## CaMg2NAs (#123), same cell size and shape as CaMg2NSb
DFT-HSE06 results
average nearest-neighbor distance ⟨d_NN⟩: 2.417 Å
As-site bond length averaged over the 12 nearest neighbours: 3.205 Å

## Ca2PdZn3 (#166)
DFT-PBEsol results
enthalpy of formation: -0.43 eV per atom

## Ti2W3C5 (#38)
DFT-PBEsol results
volume per atom: 10.4 Å3/atom

## Zn2Cl3Br (#25)
GLLB-SC results
computed minimum direct band gap: 5.332 eV

## HgZnO2 (#21)
DFT-r2SCAN results
remark: without LO-TO splitting
top zone-centre optical mode: 522 cm⁻¹

## Al2B (#194)
rev-vdW-DF2 results
remark: doubtful
DOS within ~0.2 eV of E_F: 0.417 states/eV per atom

## Fe2PtPd (P4/mmm), +0.8% biaxial strain in the (001) plane
HLE17 results
net spin moment: 1.72 μB per atom

## antiperovskite La3AlC
DFT-HSE06 results
DOS within ~0.2 eV of E_F: 0.418 states/eV per atom